Computed values

RPBE run on the Σ3 (112)[1-10] symmetric tilt grain boundary in bcc W, pulled along its normal at 0 K with the lateral lattice held, 20-site bicrystal 2.7 Å across at its narrowest with boundaries 13 Å apart (remark: not checked against measurements; too small to tell from the scatter between runs) finished: relative change in ideal tensile strength versus bulk loaded along the same direction in the primitive cell = -6.1 %
r²SCAN run on Σ13 (320)[001] symmetric tilt grain boundary in fcc Cu, pulled perpendicular to the grain boundary at 0 K with the cross-sectional lattice fixed, 50 sites, minimum width 3.6 Å, boundaries spaced 13 Å (remark: not checked against measurements) finished: relative change in ideal tensile strength versus bulk loaded along the same direction in the primitive cell = -29.4 %
PBEsol run on Σ19 (331)[1-10] symmetric tilt grain boundary in fcc Ir, pulled perpendicular to the grain boundary at 0 K with the cross-sectional lattice fixed, 28 sites, minimum width 2.7 Å, boundaries spaced 13 Å (remark: not checked against measurements) finished: relative change in ideal tensile strength versus bulk loaded along the same direction in the primitive cell = -21.8 %